[hybrid DFT (HSE06)] Pt5Ga [P-1]: volume = 15.0 Å³ per atom
[r2SCAN-L] BaCaSi4 [P-3m1]: volume = 23.2 Å³ per atom